Calculated properties

Calculations on Al1 B2 N3 (space group P6̄m2) with PBE+D3(BJ) yield a lattice constant a of 2.701 Å, a density of 2.348 g/cm³ and a mean distance to the nearest neighbour of 1.592 Å.
Calculations on CuAsF4 (space group R-3m) with SevenNet-0 (machine-learned potential) yield a lowest optical phonon at the zone centre (negative if imaginary) of -262.1 cm⁻¹.
Calculations on C3 Si2 Zn2 (space group R3m) with DFT-PBE yield a formation energy of 0.48 eV per atom.
Calculations on full-Heusler TaFe₂Al (space group Fm3̄m) with r2SCAN+rVV10 yield a bulk modulus of 244 GPa.